crystal  symmetry  system  theory  volume per atom [Å3/atom]
Ba2CuF2Pd  R3m, rhombohedral  -  DFT-r2SCAN  23
K7Nb6O21Sb  R-3m, rhombohedral  spin polarization neglected  DFT-r2SCAN  13
Cs2Te2O5  Imm2  -  DFT-r2SCAN  22
Cl6Pb  P4/mmm, tetragonal  -  r2SCAN+rVV10  29